Within r2SCAN, a neutral H interstitial in Ba2Ru3O10 (P-1) (30-atom cell, from the pure elements) is found to have a ΔEf of -2.0 eV. Within PET-OMat-S (machine-learned potential), a neutral Mg vacancy (V_Mg) (6-fold site) in Mg5 Pd1 Zn2 (Fmmm) (pure-element reservoirs, 32-atom supercell) is found to have a ΔEf of 0.5 eV. Neutral antisite Sn on the Pd sublattice (Sn_Pd) (site 2 of 3) in Cu1 Pd5 Sn2 (Pbam) (pure-element reservoirs, 32-atom supercell) was studied in PET-OMAD-S (machine-learned potential), where its ΔEf equals 1.1 eV. A neutral Te interstitial (Teᵢ) in Cs1 Te4 (P2₁/c) (Cs-rich case, periodic cell with 40 atoms) was studied in PET-OMat-S (machine-learned potential), where its ΔEf equals 1.4 eV. A neutral Cr vacancy (next to 2 Cr and 6 V) in V3Cr5 (Im-3m) (32-atom cell, Cr-rich) was studied in LDA (remark: doubtful: it includes the strain energy of another functional's geometry), where its ΔEf equals 3.4 eV. Within PET-OMat-S (machine-learned potential), neutral antisite Sc on the Sr sublattice (Sc_Sr) (site 2 of 2) in O9 Sc1 Sr3 Ta2 (P3̄m1) (pure-element reservoirs, 30-atom supercell) is found to have a ΔEf of 2.3 eV. Neutral antisite Y on the Pt sublattice (Y_Pt) (5-fold site) in Cu1 Ge4 Pt3 Y2 (P4̄m2) (pure-element reservoirs, 30-atom supercell) was studied in PBEsol, where its ΔEf equals 2.7 eV. A neutral Ru-on-Zr antisite (7-fold site) in Zr5RuSb3 (P63/mcm) (36-atom cell, from the pure elements) was studied in PET-MAD-S 1.6 (machine-learned potential), where its ΔEf equals 1.8 eV. Within mBEEF, a neutral Fe vacancy (V_Fe) (next to 4 Co and 4 Fe) in Co1 Fe3 Mn1 (I4mm) (pure-element reservoirs, 25-atom supercell) (remark: doubtful: it includes the strain energy of another functional's geometry) is found to have a ΔEf of 2.2 eV. Within r2SCAN, a neutral Ge-on-V antisite in Ti2VGe2 (P4/mbm) (30-atom cell, from the pure elements) is found to have a ΔEf of 1.9 eV. A neutral Ru-on-Mg antisite in MgRu2Ge2 (P4/mbm) (30-atom cell, from the pure elements) was studied in HSE06 (remark: doubtful: it includes the strain energy of another functional's geometry), where its ΔEf equals 0.4 eV. Within OFR2, a neutral Rh-on-Sn antisite (7-fold site) in Rh3Sn7 (Im-3m) (40-atom cell, Rh-rich) (remark: doubtful: it includes the strain energy of another functional's geometry) is found to have a ΔEf of -0.3 eV. A neutral La vacancy (V_La) in Ag4 Ga3 La2 Zn1 (P4̄m2) (pure-element reservoirs, 30-atom supercell) was studied in r2SCAN+SOC (remark: doubtful: it includes the strain energy of another functional's geometry), where its ΔEf equals 3.9 eV. Within LDA, a neutral Ni vacancy in NiCo2Te4 (I41/amd) (28-atom cell, from the pure elements) (remark: doubtful: it includes the strain energy of another functional's geometry) is found to have a ΔEf of 0.3 eV. Within PET-MAD-S 1.6+D3(BJ) (machine-learned potential), neutral antisite Ca on the Mg sublattice (Ca_Mg) in Bi1 Ca2 Mg1 Sb1 (Cmc2₁) (pure-element reservoirs, 30-atom supercell) is found to have a ΔEf of -0.3 eV. Within MS-PBEl, a neutral Zn interstitial (Znᵢ) in Cd1 Mg2 O8 Zn5 (P3m1) (pure-element reservoirs, 48-atom supercell) (remark: doubtful: it includes the strain energy of another functional's geometry) is found to have a ΔEf of 1.9 eV. Within LDA, neutral antisite Te on the Zn sublattice (Te_Zn) (site 1 of 3) in Cd3 S4 Te2 Zn3 (Cm) (pure-element reservoirs, 36-atom supercell) (remark: doubtful: it includes the strain energy of another functional's geometry) is found to have a ΔEf of 2.1 eV. Neutral antisite Pt on the Se sublattice (Pt_Se) (site 7 of 9) in ordered PtSe₁.₈Te₀.₂ (P1) (pure-element reservoirs, 30-atom supercell) was studied in LDA (remark: doubtful: it includes the strain energy of another functional's geometry), where its ΔEf equals 1.7 eV. Within HSE06, neutral antisite Ga on the P sublattice (Ga_P) in Al1 As3 Ga3 P1 (Pmm2) (pure-element reservoirs, 32-atom supercell) (remark: doubtful: it includes the strain energy of another functional's geometry) is found to have a ΔEf of 3.4 eV. A neutral vanadium vacancy (Vac_V) in Al2 Ti1 V1 (P4/mmm) (pure-element reservoirs, 36-atom supercell) was studied in HSE06 (remark: doubtful: it includes the strain energy of another functional's geometry), where its ΔEf equals 2.0 eV. A neutral V interstitial in VF3 (Pm-3m) (32-atom cell, F-rich) was studied in r2SCAN-L (remark: doubtful: it includes the strain energy of another functional's geometry), where its ΔEf equals 14.2 eV. Within PBEsol, a neutral Te vacancy (site 2 of 2) in Y8Si3PTe4 (R-3m) (32-atom cell, from the pure elements) is found to have a ΔEf of 3.9 eV. A neutral Cl vacancy (V_Cl) (1-fold site) in Br1 Cl3 Ta1 (Immm) (pure-element reservoirs, 30-atom supercell) was studied in HSE06+D3(BJ) (remark: doubtful: it includes the strain energy of another functional's geometry), where its ΔEf equals 3.0 eV. Within HSE06, a neutral P interstitial (Pᵢ) in As3 In6 P1 Sb2 (P4̄m2) (pure-element reservoirs, 24-atom supercell) (remark: doubtful: it includes the strain energy of another functional's geometry) is found to have a ΔEf of 2.4 eV. Within LDA, a neutral Zn interstitial (Znᵢ) in F1 Sb1 Sr1 Zn1 (P4/nmm) (pure-element reservoirs, 32-atom supercell) (remark: doubtful: it includes the strain energy of another functional's geometry) is found to have a ΔEf of 1.8 eV. Within TM, a neutral W vacancy (next to 6 Nb and 2 W) in Nb3W5 (Im-3m) (32-atom cell, Nb-rich) (remark: doubtful: it includes the strain energy of another functional's geometry) is found to have a ΔEf of 3.8 eV. Within r2SCAN+D3(BJ), a neutral interstitial Li atom (Liᵢ) in zinc-blende MgS (Mg-rich case, periodic cell with 54 atoms) (remark: doubtful: it includes the strain energy of another functional's geometry) is found to have a ΔEf of 0.8 eV. Within LDA, a neutral As vacancy (V_As) in CsH₆AsC₂Se₂ (C2/c) (pure-element reservoirs, 48-atom supercell) (remark: doubtful: it includes the strain energy of another functional's geometry) is found to have a ΔEf of 1.8 eV. Within SevenNet-0 (machine-learned potential), a neutral Ti-on-Ta antisite (next to 12 Co, 2 Ta and 2 Ti) in TiTa2NbCo8 (Pmm2) (24-atom cell, from the pure elements) is found to have a ΔEf of -0.3 eV. A neutral Sn interstitial (Snᵢ) in Cs1 K1 Sn1 Zn1 (P2₁/m) (pure-element reservoirs, 32-atom supercell) was studied in PET-OMat-S+D3(BJ) (machine-learned potential), where its ΔEf equals 0.8 eV. A neutral Pt vacancy in MoRhPt (I4mm) (27-atom cell, from the pure elements) was studied in r2SCAN, where its ΔEf equals 2.7 eV. A neutral O vacancy (V_O) (site 1 of 2) in Cs3 Nb1 O8 (I4̄2m) (pure-element reservoirs, 24-atom supercell) was studied in PBEsol, where its ΔEf equals 0.1 eV.